Computed values

Within r²SCAN, hexagonal Sc₃Ru₃Ge₂B (P6̄2m, No. 189) is found to have a reflectivity at 450 nm of 47 %, a reflectivity at 550 nm of 49 %, a reflectivity at 633 nm of 56 % and a reflectivity at 650 nm of 57 %.

Within r²SCAN, rhombohedral TlMnSe₂ (R3̄m, No. 166) is found to have a reflectivity at 450 nm of 30 %, a reflectivity at 550 nm of 27 %, a reflectivity at 633 nm of 29 % and a reflectivity at 650 nm of 29 %.

orthorhombic ScZrGa₃ (Cmcm, No. 63) was studied in r²SCAN, where its reflectivity at 450 nm equals 49 %, its reflectivity at 550 nm equals 49 %, its reflectivity at 633 nm equals 49 % and its reflectivity at 650 nm equals 50 %.

YFe2GeSi (I4mm) was studied in r²SCAN, where its reflectivity at 450 nm equals 40 %, its reflectivity at 550 nm equals 46 %, its reflectivity at 633 nm equals 51 % and its reflectivity at 650 nm equals 52 %.